Relaxed structures from a DFT study of a Si vacancy near the interface of SiO2 on 4H-SiC(1-100)

They can include metastable forms and reference structures, such as a clean host or a free molecule. Learned potentials proposed many of the starting structures, and made any amorphous part.

A periodic cell (C80H4O69Si111, charge -3, net moment 1 μB), relaxed in r2SCAN:
264
Lattice="12.3112 0 0 0 10.0772 0 -0.1149 0.7693 25.09" pbc="T T T"
Si 7.635 5.175 0.194
Si 4.535 5.276 0.171
C 7.773 7.078 0.208
C 1.493 7.179 0.234
C 4.602 7.188 0.18
H 3.038 10.024 0.168
Si 1.486 5.289 0.307
Si 10.76 5.14 0.354
C 10.755 7.03 0.389
C 6.085 4.573 1.039
Si 6.107 2.687 1.127
Si 3.036 2.778 1.106
C 9.163 4.537 1.12
Si 3.057 7.758 1.139
Si 6.172 7.77 1.059
Si -0.005 2.646 1.157
Si 9.195 2.694 1.222
C 0.001 4.53 1.164
C 3.042 4.67 1.169
Si 9.226 7.757 1.205
Si 12.292 7.756 1.193
C 3.051 9.626 1.192
C 12.245 9.635 1.19
C 6.177 9.652 1.151
C 9.204 9.652 1.175
Si 1.511 0.191 2.047
Si 4.601 0.2 2.021
C 1.541 2.082 2.017
C 4.56 2.097 1.985
Si 7.675 0.186 2.09
Si 10.735 0.183 2.1
C 7.643 2.081 2.053
C 10.754 2.077 2.061
C 6.164 7.11 2.838
Si -0.014 5.195 2.946
Si 3.056 5.242 2.94
Si 6.122 5.21 2.871
Si 9.195 5.207 2.915
C -0.009 7.096 2.932
C 3.062 7.131 2.903
C 9.223 7.103 2.938
Si 1.528 2.699 3.815
Si 4.583 2.703 3.792
Si 7.663 2.698 3.824
Si 10.755 2.697 3.834
C 1.526 4.587 3.824
C 4.597 4.592 3.784
C 7.657 4.585 3.782
C 10.742 4.583 3.8
Si 1.528 7.74 3.819
Si 4.613 7.744 3.773
Si 7.679 7.728 3.806
Si 10.765 7.725 3.834
C 1.515 9.63 3.816
C 4.609 9.634 3.791
C 7.681 9.617 3.834
C 10.75 9.615 3.845
Si -0.017 0.178 4.732
Si 3.066 0.177 4.709
Si 6.137 0.178 4.712
Si 9.216 0.173 4.739
C -0.015 2.074 4.696
C 3.061 2.072 4.687
C 6.124 2.071 4.674
C 9.211 2.071 4.701
C 4.607 7.114 5.532
Si 1.521 5.218 5.611
Si 4.601 5.218 5.575
Si 7.673 5.216 5.578
Si 10.753 5.216 5.595
C 1.528 7.112 5.567
C 7.683 7.107 5.556
C 10.768 7.107 5.581
C 6.133 4.576 6.435
Si 6.141 7.731 6.444
Si -0.022 2.697 6.488
Si 3.063 2.694 6.477
Si 6.138 2.692 6.46
Si 9.221 2.695 6.493
C -0.026 4.585 6.477
C 3.067 4.584 6.474
C 9.217 4.581 6.456
Si -0.005 7.732 6.488
Si 3.068 7.73 6.465
Si 9.227 7.729 6.473
C -0.016 9.623 6.493
C 3.071 9.622 6.476
C 6.148 9.62 6.468
C 9.225 9.62 6.492
C 1.516 2.068 7.345
C 4.609 2.059 7.322
C 7.675 2.064 7.342
C 10.76 2.073 7.379
Si 1.527 10.248 7.389
Si 4.62 10.243 7.386
Si 7.686 10.25 7.387
Si 10.756 10.253 7.417
Si 6.134 5.212 8.22
C -0.006 7.116 8.23
C 3.072 7.113 8.209
C 6.147 7.1 8.168
C 9.233 7.107 8.209
Si -0.038 5.228 8.281
Si 3.076 5.222 8.279
Si 9.223 5.219 8.256
Si 1.508 2.691 9.129
Si 4.623 2.685 9.094
Si 7.678 2.692 9.132
C 1.508 4.581 9.134
C 4.628 4.561 9.134
C 7.667 4.57 9.062
Si 4.644 7.706 9.131
Si 7.68 7.724 9.091
C 7.699 9.618 9.144
Si 10.76 2.701 9.188
C 10.739 4.579 9.174
Si 1.537 7.718 9.151
Si 10.751 7.727 9.181
C 1.529 9.614 9.153
C 4.646 9.604 9.154
C 10.755 9.633 9.187
C 3.074 2.025 9.905
C 6.137 2.057 9.991
C 9.203 2.072 10.03
Si 3.094 10.199 10.032
C 0.007 2.084 10.082
Si 6.193 10.231 10.092
Si 9.209 10.237 10.124
Si -0.009 10.251 10.088
C 7.623 7.054 10.746
Si 7.647 5.257 10.805
C 4.571 7.043 10.783
C 10.867 7.095 10.839
Si 1.502 5.238 10.919
Si 4.662 5.253 10.949
C 1.56 7.122 10.929
Si 10.74 5.314 10.981
Si 3.06 2.668 11.611
Si 6.088 2.714 11.748
C 3.054 4.551 11.73
C 9.14 4.63 11.739
Si 3.193 7.666 11.746
Si 9.228 2.76 11.792
C 6.206 4.583 11.837
Si -0.053 7.739 11.761
C 3.124 9.545 11.814
Si 0.001 2.748 11.907
C -0.031 4.633 11.913
C -0.009 9.609 11.862
C 6.343 9.713 11.908
C 9.101 9.707 11.945
Si 7.677 8.273 12.018
C 1.625 2.013 12.636
C 4.551 2.04 12.59
C 10.737 2.094 12.632
C 7.636 2.294 12.714
Si 1.577 10.182 12.695
Si 4.686 10.185 12.675
Si 10.758 10.278 12.784
Si 7.726 0.493 12.873
O 8.716 5.137 13.081
O 3.341 6.898 13.226
O -0.038 7.095 13.279
Si 3.007 5.315 13.425
Si 7.174 4.648 13.476
O 7.648 7.654 13.544
Si 0.091 5.507 13.59
H 10.696 2.43 13.677
O 2.144 2.494 13.939
O 7.364 3.066 13.928
Si 3.787 2.75 14.092
H 4.659 9.77 14.097
O 1.577 5.23 14.177
O 1.706 9.676 14.231
O 4.019 4.378 14.311
O 7.881 10.045 14.428
O 11.034 10.207 14.38
O 11.391 5.101 14.798
O 6.61 5.33 14.808
Si 8.315 8.479 14.777
O 9.89 8.221 14.912
O 4.219 2.085 15.482
Si 1.587 8.989 15.684
O 2.656 7.742 15.809
Si 10.953 9.306 15.805
O 0.084 8.459 15.942
O 7.653 8.108 16.225
Si 6.081 5.281 16.324
Si 11.293 4.717 16.359
O 5.015 6.498 16.435
O 10.981 3.135 16.474
O 11.592 0.599 16.683
Si 3.917 7.601 16.815
O 2.148 10.101 16.772
Si 4.181 2.917 16.864
O 5.469 3.88 16.899
O 2.931 3.937 17.022
O 4.532 9.116 17.043
O 10.082 5.503 17.096
O 0.403 4.981 17.151
O 7.38 5.407 17.249
O 9.948 9.056 17.168
Si 11.703 1.986 17.373
Si 8.503 8.502 17.562
O 0.931 2.463 17.663
Si 3.491 10.233 17.669
Si 1.51 3.964 17.776
O 4.082 1.661 17.905
Si 8.758 5.607 18.022
O 3.299 7.174 18.269
O 7.59 9.672 18.295
O 8.668 7.164 18.539
O 11.068 2.112 18.881
O 8.816 4.395 19.137
O 3.174 9.695 19.182
O 1.845 4.367 19.32
Si 3.36 8.132 19.565
Si 7.95 10.309 19.738
O 9.536 9.956 19.788
O 7.798 1.883 19.945
O 4.838 7.937 20.198
Si 8.559 3.321 20.339
O 11.715 8.245 20.34
Si 11.309 2.208 20.463
O 2.118 7.714 20.498
Si 1.232 4.392 20.806
O 7.019 9.434 20.796
Si 10.705 9.462 20.775
O 9.944 2.861 21.047
O 0.216 3.149 20.96
O 0.429 5.802 20.995
Si 0.632 7.412 21.041
O 11.588 0.718 21.069
O 6.939 6.719 21.247
Si 6.11 8.119 21.168
O 7.811 4.235 21.481
O 2.447 4.191 21.908
O 9.76 9.012 21.998
Si 7.815 5.705 22.171
O 9.263 6.465 22.348
O 0.615 7.908 22.571
O 5.47 8.226 22.641
Si 9.416 7.916 23.086
O 2.933 8.974 23.132
Si 2.743 4.525 23.465
O 4.096 5.431 23.74
O 7.321 5.509 23.713
Si 1.399 8.79 23.651
Si 4.459 8.913 23.66
O 0.773 10.308 23.684
O 4.982 10.475 23.723
O 7.656 0.898 23.854
O 10.501 0.873 23.892
O 1.456 5.432 23.888
O 8.032 8.258 23.911
H 10.701 5.506 24.029
O 10.691 8.125 24.067
O 2.86 3.271 24.536
Si 11.989 1.037 24.568
Si 6.179 1.108 24.551
Si 9.077 1.203 24.604
O 5.964 2.72 24.731
O -0.085 2.656 24.759
O 9.086 2.827 24.805

A periodic cell (C80H4O69Si111, charge -2), relaxed in r2SCAN:
264
Lattice="12.3112 0 0 0 10.0772 0 -0.1149 0.7693 25.09" pbc="T T T"
Si 7.636 5.175 0.19
Si 4.535 5.276 0.168
C 7.773 7.078 0.208
C 1.493 7.178 0.235
C 4.602 7.188 0.18
H 3.037 10.022 0.167
Si 1.486 5.288 0.304
Si 10.761 5.139 0.351
C 10.756 7.029 0.389
C 6.085 4.573 1.04
Si 6.107 2.687 1.124
Si 3.036 2.778 1.103
C 9.164 4.537 1.121
Si 3.056 7.757 1.135
Si 6.172 7.77 1.054
Si -0.004 2.646 1.154
Si 9.195 2.694 1.219
C 0.001 4.529 1.165
C 3.042 4.67 1.169
Si 9.226 7.758 1.202
Si 12.292 7.755 1.19
C 3.051 9.626 1.192
C 12.245 9.635 1.19
C 6.177 9.653 1.15
C 9.204 9.652 1.174
Si 1.51 0.191 2.042
Si 4.602 0.2 2.015
C 1.542 2.082 2.018
C 4.561 2.097 1.985
Si 7.675 0.186 2.085
Si 10.736 0.183 2.096
C 7.643 2.081 2.053
C 10.754 2.077 2.062
C 6.164 7.11 2.838
Si -0.013 5.194 2.943
Si 3.056 5.242 2.936
Si 6.123 5.21 2.865
Si 9.196 5.206 2.91
C -0.009 7.095 2.935
C 3.062 7.13 2.904
C 9.224 7.103 2.939
Si 1.529 2.699 3.811
Si 4.583 2.702 3.787
Si 7.664 2.698 3.819
Si 10.755 2.696 3.83
C 1.526 4.587 3.825
C 4.597 4.591 3.784
C 7.658 4.585 3.782
C 10.742 4.583 3.802
Si 1.528 7.74 3.815
Si 4.613 7.745 3.765
Si 7.68 7.728 3.799
Si 10.765 7.725 3.831
C 1.516 9.63 3.817
C 4.609 9.634 3.79
C 7.681 9.617 3.833
C 10.75 9.615 3.846
Si -0.017 0.178 4.727
Si 3.067 0.177 4.703
Si 6.137 0.179 4.704
Si 9.216 0.174 4.733
C -0.015 2.074 4.698
C 3.061 2.072 4.687
C 6.124 2.071 4.673
C 9.211 2.071 4.702
C 4.607 7.114 5.532
Si 1.521 5.217 5.606
Si 4.601 5.217 5.567
Si 7.673 5.215 5.571
Si 10.753 5.216 5.589
C 1.529 7.112 5.572
C 7.684 7.107 5.556
C 10.767 7.107 5.586
C 6.133 4.576 6.433
Si 6.142 7.733 6.429
Si -0.02 2.696 6.483
Si 3.063 2.693 6.471
Si 6.138 2.691 6.453
Si 9.221 2.695 6.487
C -0.026 4.585 6.479
C 3.068 4.583 6.473
C 9.217 4.583 6.458
Si -0.005 7.733 6.483
Si 3.07 7.731 6.458
Si 9.224 7.731 6.467
C -0.016 9.623 6.495
C 3.072 9.622 6.478
C 6.149 9.621 6.466
C 9.224 9.621 6.493
C 1.516 2.068 7.346
C 4.61 2.059 7.322
C 7.675 2.066 7.342
C 10.76 2.074 7.381
Si 1.528 10.249 7.384
Si 4.621 10.245 7.378
Si 7.685 10.254 7.378
Si 10.756 10.256 7.411
Si 6.133 5.208 8.209
C -0.004 7.114 8.235
C 3.074 7.109 8.216
C 6.146 7.099 8.16
C 9.228 7.108 8.219
Si -0.035 5.221 8.274
Si 3.074 5.214 8.271
Si 9.223 5.215 8.25
Si 1.509 2.687 9.126
Si 4.622 2.68 9.089
Si 7.677 2.69 9.126
C 1.509 4.579 9.133
C 4.628 4.559 9.132
C 7.664 4.571 9.062
Si 1.541 7.724 9.144
Si 4.65 7.718 9.103
Si 7.67 7.739 9.075
C 7.697 9.623 9.143
Si 10.761 2.698 9.184
C 10.74 4.579 9.176
Si 10.751 7.741 9.158
C 1.53 9.614 9.155
C 4.648 9.606 9.155
C 10.755 9.636 9.188
C 3.075 2.025 9.908
C 6.137 2.059 9.993
C 9.202 2.076 10.03
Si 3.095 10.201 10.031
C 0.007 2.084 10.084
Si 6.193 10.238 10.091
Si 9.207 10.243 10.122
Si -0.006 10.253 10.087
C 7.554 7.062 10.749
Si 7.632 5.245 10.798
C 4.589 7.035 10.772
C 10.891 7.087 10.828
Si 1.505 5.228 10.915
Si 4.664 5.22 10.941
C 1.575 7.116 10.922
Si 10.744 5.291 10.978
Si 3.062 2.665 11.614
C 3.057 4.554 11.729
C 9.133 4.646 11.745
Si 6.087 2.708 11.751
Si 9.227 2.763 11.789
C 6.206 4.581 11.841
Si 3.204 7.683 11.771
Si -0.04 7.756 11.785
C 3.13 9.549 11.819
Si 0.002 2.745 11.907
C -0.028 4.635 11.913
C -0.007 9.615 11.866
C 6.341 9.72 11.911
C 9.099 9.703 11.941
Si 7.665 8.294 12.037
C 1.628 2.018 12.641
C 4.552 2.043 12.595
C 10.735 2.1 12.632
C 7.639 2.3 12.714
Si 1.579 10.189 12.709
Si 4.688 10.195 12.688
Si 10.757 10.282 12.793
Si 7.73 0.5 12.883
O 8.715 5.145 13.079
O 3.369 6.899 13.227
O -0.043 7.094 13.283
Si 3.017 5.317 13.429
Si 7.176 4.651 13.491
O 7.647 7.656 13.547
Si 0.092 5.505 13.599
H 10.695 2.434 13.678
O 2.145 2.505 13.939
O 7.37 3.067 13.927
Si 3.789 2.752 14.104
H 4.664 9.773 14.106
O 1.585 5.243 14.168
O 1.713 9.674 14.235
O 4.029 4.38 14.306
O 7.88 10.046 14.429
O 11.036 10.216 14.381
O 11.393 5.091 14.795
O 6.609 5.334 14.813
Si 8.319 8.479 14.788
O 9.895 8.227 14.897
O 4.224 2.085 15.486
Si 1.591 8.988 15.695
O 2.66 7.741 15.806
Si 10.958 9.309 15.812
O 0.086 8.456 15.931
O 7.657 8.105 16.228
Si 6.082 5.283 16.337
Si 11.294 4.708 16.365
O 5.014 6.498 16.433
O 10.984 3.126 16.469
O 11.599 0.594 16.682
Si 3.918 7.601 16.822
O 2.151 10.101 16.776
Si 4.183 2.915 16.875
O 5.472 3.878 16.898
O 2.933 3.935 17.017
O 4.532 9.116 17.043
O 0.407 4.976 17.143
O 10.081 5.498 17.09
O 7.385 5.41 17.25
O 9.948 9.051 17.16
Si 11.707 1.981 17.377
Si 8.506 8.5 17.571
O 0.935 2.46 17.658
Si 3.493 10.229 17.68
Si 1.513 3.961 17.778
O 4.084 1.658 17.909
Si 8.763 5.603 18.028
O 3.296 7.173 18.27
O 7.591 9.67 18.294
O 8.677 7.161 18.541
O 11.071 2.107 18.88
O 8.821 4.39 19.137
O 3.174 9.69 19.188
O 1.847 4.366 19.318
Si 3.359 8.125 19.573
Si 7.952 10.306 19.741
O 9.538 9.946 19.783
O 7.802 1.879 19.945
O 4.839 7.93 20.2
Si 8.563 3.316 20.342
O 11.713 8.238 20.34
Si 11.313 2.202 20.465
O 2.117 7.707 20.502
Si 1.234 4.388 20.806
O 7.019 9.43 20.794
Si 10.705 9.457 20.775
O 9.949 2.857 21.048
O 0.222 3.141 20.956
O 0.428 5.795 20.996
Si 0.63 7.405 21.043
O 11.589 0.711 21.068
O 6.942 6.716 21.247
Si 6.112 8.114 21.168
O 7.815 4.232 21.481
O 2.45 4.188 21.907
O 9.759 9.013 22
Si 7.817 5.702 22.171
O 9.264 6.463 22.354
O 0.612 7.903 22.573
O 5.474 8.223 22.642
Si 9.417 7.916 23.086
O 2.933 8.969 23.131
Si 2.745 4.522 23.462
Si 1.399 8.788 23.647
O 4.097 5.429 23.741
O 7.32 5.506 23.714
Si 4.459 8.912 23.655
O 0.775 10.307 23.685
O 4.98 10.475 23.724
O 7.656 0.898 23.853
O 10.502 0.872 23.891
O 1.458 5.428 23.889
O 8.033 8.26 23.914
H 10.702 5.503 24.027
O 10.691 8.127 24.069
Si 6.179 1.108 24.546
O 2.861 3.269 24.538
Si 11.99 1.037 24.564
Si 9.078 1.204 24.6
O 5.964 2.719 24.731
O -0.084 2.655 24.76
O 9.087 2.827 24.805

A periodic cell (C80H4O69Si111, charge -4), relaxed in r2SCAN:
264
Lattice="12.3112 0 0 0 10.0772 0 -0.1149 0.7693 25.09" pbc="T T T"
Si 7.634 5.176 0.189
Si 4.538 5.28 0.169
C 7.772 7.079 0.202
C 1.496 7.185 0.228
C 4.612 7.194 0.153
H 3.044 10.032 0.162
Si 10.758 5.144 0.349
Si 1.487 5.294 0.308
C 10.754 7.036 0.373
C 6.084 4.577 1.037
Si 6.107 2.691 1.132
Si 3.037 2.782 1.11
C 9.162 4.541 1.114
Si 3.063 7.763 1.131
Si 6.173 7.774 1.058
C 6.177 9.656 1.149
Si -0.006 2.65 1.155
Si 9.194 2.697 1.221
C 0 4.535 1.16
C 3.044 4.676 1.165
Si 9.225 7.759 1.203
Si 12.291 7.76 1.189
C 3.053 9.632 1.183
C 12.244 9.639 1.183
C 9.203 9.654 1.171
Si 1.512 0.194 2.043
Si 4.601 0.203 2.023
C 1.541 2.086 2.012
C 4.56 2.102 1.985
Si 7.674 0.189 2.093
Si 10.734 0.186 2.1
C 7.642 2.085 2.052
C 10.753 2.08 2.056
C 6.16 7.114 2.836
Si 3.057 5.248 2.943
Si 6.121 5.215 2.877
Si 9.192 5.21 2.919
Si 12.295 5.198 2.95
C -0.01 7.099 2.929
C 3.065 7.136 2.892
C 9.22 7.106 2.934
Si 1.526 2.704 3.816
Si 4.582 2.707 3.799
Si 7.662 2.701 3.829
Si 10.752 2.699 3.835
C 1.526 4.592 3.823
C 4.595 4.596 3.787
C 7.654 4.589 3.783
C 10.74 4.586 3.797
Si 1.532 7.743 3.822
Si 4.61 7.748 3.779
Si 7.675 7.731 3.816
Si 10.761 7.727 3.841
C 1.514 9.633 3.805
C 4.605 9.639 3.788
C 7.678 9.62 3.832
C 10.748 9.617 3.839
Si -0.019 0.181 4.728
Si 3.06 0.179 4.707
Si 6.134 0.182 4.716
Si 9.214 0.174 4.744
C -0.016 2.078 4.689
C 3.056 2.077 4.686
C 6.121 2.076 4.673
C 9.21 2.071 4.695
C 4.603 7.118 5.536
Si 1.518 5.222 5.62
Si 4.601 5.223 5.588
Si 7.67 5.219 5.592
Si 10.748 5.219 5.601
C 1.538 7.115 5.572
C 7.676 7.11 5.565
C 10.762 7.108 5.583
C 6.129 4.582 6.447
Si -0.028 2.701 6.489
Si 3.055 2.7 6.484
Si 6.139 2.696 6.468
Si 9.218 2.695 6.497
C -0.028 4.587 6.476
C 3.064 4.59 6.482
C 9.214 4.582 6.454
Si -0.005 7.735 6.489
Si 3.075 7.732 6.489
Si 6.135 7.737 6.466
Si 9.22 7.728 6.5
C -0.017 9.625 6.477
C 3.06 9.624 6.468
C 6.139 9.625 6.463
C 9.223 9.617 6.487
C 1.507 2.073 7.346
C 4.6 2.069 7.321
C 7.673 2.058 7.331
C 10.761 2.07 7.367
Si 4.605 10.247 7.373
Si 7.684 10.242 7.394
Si 10.757 10.249 7.415
Si 1.514 10.251 7.387
Si 6.147 5.231 8.248
C -0.001 7.118 8.218
C 6.143 7.114 8.187
C 9.227 7.102 8.232
Si 3.068 5.222 8.297
Si 9.22 5.216 8.272
Si 12.261 5.235 8.292
C 3.083 7.112 8.257
Si 1.488 2.694 9.139
Si 4.618 2.699 9.098
Si 7.692 2.694 9.127
C 1.498 4.584 9.139
C 7.671 4.559 9.063
C 1.512 9.621 9.148
C 4.611 9.605 9.124
C 7.691 9.611 9.134
Si 10.744 2.705 9.186
C 4.623 4.589 9.16
C 10.737 4.574 9.172
Si 1.521 7.726 9.158
Si 4.657 7.713 9.167
Si 7.694 7.711 9.183
Si 10.752 7.719 9.202
C 10.765 9.623 9.161
C 3.063 2.037 9.903
C 6.129 2.055 9.958
C 9.209 2.064 9.991
Si 3.071 10.209 10.02
Si 6.164 10.238 10.02
C -0.008 2.088 10.095
Si 9.222 10.216 10.123
Si -0.035 10.252 10.093
Si 7.66 5.257 10.824
C 7.546 7.024 10.793
C 10.911 7.057 10.824
Si 1.478 5.25 10.924
C 1.567 7.129 10.928
Si 4.686 5.235 10.997
Si 10.717 5.302 11
C 4.681 7.119 10.955
Si 3.046 2.688 11.607
Si 6.097 2.663 11.731
C 9.132 4.532 11.744
C 3.044 4.576 11.734
Si 9.216 2.643 11.805
Si 3.134 7.682 11.772
Si 12.238 7.738 11.762
Si 6.32 7.772 11.84
C 3.081 9.558 11.806
C 6.168 9.66 11.772
Si -0.014 2.754 11.934
C 6.212 4.524 11.853
C -0.036 4.633 11.925
C -0.025 9.614 11.87
C 9.22 9.825 11.856
C 1.62 2.025 12.633
C 4.525 2.065 12.58
Si 4.626 10.243 12.643
C 7.602 2.109 12.679
C 10.77 2.093 12.732
Si 1.546 10.198 12.669
Si 7.713 10.296 12.699
Si 10.703 10.271 12.76
O 8.714 4.956 13.115
O 3.277 6.91 13.249
O -0.002 7.108 13.291
Si 2.978 5.317 13.439
Si 7.18 4.489 13.493
O 6.544 7.478 13.463
Si 0.077 5.516 13.583
H 10.713 2.515 13.743
O 2.135 2.486 13.948
O 7.29 2.882 13.907
Si 3.778 2.754 14.091
H 4.625 9.802 14.056
O 1.555 5.213 14.198
O 1.665 9.7 14.225
O 7.625 9.72 14.221
O 3.991 4.382 14.33
O 9.185 7.446 14.364
O 10.808 9.902 14.378
Si 7.783 8.073 14.463
O 11.39 5.11 14.803
O 6.627 5.13 14.858
O 4.197 2.075 15.485
Si 1.63 8.994 15.66
O 2.667 7.734 15.79
Si 11.051 9.426 15.879
O 0.112 8.524 16.004
O 7.323 8.024 16.114
Si 6.071 5.196 16.344
Si 11.283 4.75 16.352
O 4.981 6.405 16.429
O 10.96 3.162 16.485
O 11.49 0.647 16.787
Si 3.925 7.546 16.798
O 9.819 8.866 16.753
O 2.171 10.102 16.756
Si 4.163 2.874 16.88
O 5.446 3.824 16.976
O 2.911 3.893 17.049
O 10.095 5.519 17.125
O 4.535 9.059 17.062
O 0.397 4.981 17.161
O 7.354 5.325 17.292
Si 8.346 8.451 17.272
Si 11.655 2.064 17.436
O 0.893 2.466 17.711
Si 3.504 10.188 17.672
Si 1.496 3.967 17.795
O 4.083 1.613 17.918
Si 8.742 5.629 17.998
O 7.659 9.732 18.094
O 3.264 7.125 18.242
O 8.6 7.219 18.385
O 11.01 2.176 18.926
O 8.848 4.451 19.167
O 3.15 9.643 19.176
O 1.818 4.366 19.343
Si 3.345 8.075 19.541
Si 7.989 10.285 19.576
O 9.569 9.889 19.676
O 7.861 1.867 19.853
O 4.83 7.877 20.152
Si 8.556 3.328 20.317
O 11.717 8.234 20.337
Si 11.274 2.22 20.511
O 2.114 7.659 20.492
O 7.026 9.402 20.611
Si 10.682 9.44 20.744
Si 1.214 4.385 20.832
O 0.202 3.136 20.998
O 0.401 5.788 21.024
O 11.541 0.71 21.06
O 9.914 2.876 21.095
Si 0.627 7.396 21.05
Si 6.116 8.121 21.093
O 6.937 6.721 21.233
O 7.771 4.223 21.461
O 2.441 4.186 21.916
O 9.715 9.002 21.956
Si 7.8 5.694 22.159
O 9.25 6.456 22.336
O 0.618 7.916 22.569
O 5.481 8.309 22.563
Si 9.395 7.914 23.069
O 2.937 8.98 23.117
Si 2.744 4.527 23.473
Si 1.406 8.798 23.65
Si 4.471 8.929 23.632
O 4.098 5.434 23.734
O 7.311 5.509 23.704
O 0.772 10.314 23.676
O 4.975 10.496 23.725
O 7.653 0.902 23.851
O 10.499 0.875 23.884
O 1.458 5.438 23.886
O 8.015 8.255 23.896
H 10.701 5.51 24.024
O 10.672 8.132 24.045
O 2.861 3.273 24.537
Si 11.987 1.04 24.567
Si 6.179 1.116 24.555
Si 9.075 1.206 24.604
O 5.966 2.728 24.731
O -0.086 2.66 24.753
O 9.085 2.83 24.801
